crystal & system & method & remark & k_stretch(H–Al) for the Al closest to H among those adjacent to it or to its initial site [eV/Å²] & spring constant for stretching between hydrogen and the 2nd closest aluminum atom adjacent to it or to its initial position [eV/Å²] & longitudinal spring constant between hydrogen and its 3rd through 4th nearest aluminum atoms among the neighbors of its relaxed and initial positions [eV/Å²] & spring constant for stretching between hydrogen and each of the 2 closest antimony atoms adjacent to it or to its initial position [eV/Å²] \\
\hline
aluminum antimonide (AlSb) & H substitutional on Sb, charge state -2, H relaxed off-center, resembling an interstitial–vacancy pair & HSE06 & from a small supercell, whose images affect the defect strongly; rough, as an atom is too loosely held to be harmonic & 6.6 & 1.4 & 0.1 & 0.6 \\